rhombohedral GaAlSbAs (space group R3m) | HSE06 + spin-orbit coupling | undoped Seebeck coefficient (300 K) -54 μV/K | undoped Seebeck coefficient (600 K) -59 μV/K | undoped Seebeck coefficient (900 K) -58 μV/K
trigonal barium strontium telluride (Ba2SrTe3) (space group P-3m1) | HSE06 + spin-orbit coupling | undoped Seebeck coefficient (900 K) -324 μV/K
hexagonal yttrium zinc nitride (YZn3N3) (space group P63/mmc) | HSE06 + spin-orbit coupling | undoped Seebeck coefficient (900 K) -641 μV/K
Sr3In2P4 (space group Pnnm) | HSE06 + spin-orbit coupling | undoped Seebeck coefficient (600 K) -475 μV/K
hexagonal Ca3C3Se (space group P-6m2) | HSE06 + spin-orbit coupling | undoped Seebeck coefficient (900 K) 32 μV/K
monoclinic barium phosphide (Ba3P14) (space group P21/c) | r²SCAN + spin-orbit coupling | undoped Seebeck coefficient (best conducting, 900 K) -671 μV/K | undoped Seebeck coefficient (second, 900 K) -521 μV/K
hexagonal Ga4Se3S (space group P63mc) | HSE06 + spin-orbit coupling | undoped Seebeck coefficient (a, 900 K) -808 μV/K
CuAlTe2 (space group Pm) | HSE06 + spin-orbit coupling | undoped Seebeck coefficient (600 K) -60 μV/K